Compound  Symmetry  Theory  Remark  Formation energy [eV/atom]  experiment
InAlS2  Cm  rVV10  -  -0.96  -
MgWRu2  P4/mmm  PET-OMat-S (machine-learned potential)  -  -0.10  -
Li2ZnSc2Se4S  Cm  PET-OMat-S+D3(BJ) (machine-learned potential)  -  -1.29  -
HgCd4SeTe4  R3m  vdW-DF3-opt1  doubtful: it includes the strain energy of another functional's geometry  -0.36  -
SrCa5S2Se4  C2/m  rev-vdW-DF2  doubtful: it includes the strain energy of another functional's geometry  -2.18  -
MnNi2O6  P-31m  rVV10  -  -1.17  -
Mg2V2O7  C2/m  SCAN+rVV10  -  -2.87  Mg2V2O7 (phase not stated): formation enthalpy = -2836 kJ/mol (298 K)
SnReS2Se2  P-6m2  r²SCAN+rVV10  -  -0.21  -